First-principles data

Sc2TiSiO7 (space group No. 8) was studied in MS2 (remark: doubtful: it includes the strain energy of another functional's geometry), where its ΔHf equals -3.37 eV/atom. Within DFT-PBEsol, YLu3Hf8Zr4 (space group No. 187) is found to have a ΔHf of 0.05 eV/atom. Within PET-MAD-S 1.6 (machine-learned potential), a sheet of PbFBr (space group P4/nmm) (1 layer) (remark: doubtful: it includes the strain energy of another functional's geometry) is found to have a ΔHf of -1.91 eV/atom. Within DFT-PBE, MoSi2-type HfPd2 is found to have a ΔHf of -0.81 eV/atom. CsMgBr3 (space group No. 194) was studied in DFT-PBEsol, where its ΔHf equals -1.81 eV/atom. PtNiAl2 (space group No. 139) was studied in DFT-PBEsol, where its ΔHf equals -0.81 eV/atom. Within DFT-r2SCAN, a sheet of SnZnSe2 (space group R3m) (1 layer) (remark: doubtful: it includes the strain energy of another functional's geometry) is found to have a ΔHf of -0.49 eV/atom. V3BiSb (space group No. 166) was studied in MS2 (remark: doubtful: it includes the strain energy of another functional's geometry), where its ΔHf equals -0.09 eV/atom. Within DFT-PBEsol, Hf2ZrC3 (space group C2/m) is found to have a ΔHf of -1.00 eV/atom. Within DFT (LDA), LaTiO3 (space group No. 140) (remark: doubtful: it includes the strain energy of another functional's geometry) is found to have a ΔHf of -3.55 eV/atom. Pb2SSe (space group P3m1) was studied in optB88-vdW (remark: doubtful: it includes the strain energy of another functional's geometry), where its ΔHf equals -0.64 eV/atom. SiGe4C (space group No. 8) was studied in PBE+D3(BJ) (remark: doubtful: it includes the strain energy of another functional's geometry), where its ΔHf equals 0.36 eV/atom.